First-principles data

We ran DFT-r2SCAN on Y5RuPd4 in P4/mmm and found that its average atomic basin volume of yttrium from Bader analysis is 15.3 Å³, its average atomic basin volume of ruthenium from Bader analysis is 26.5 Å³ and its average atomic basin volume of palladium from Bader analysis is 26.8 Å³.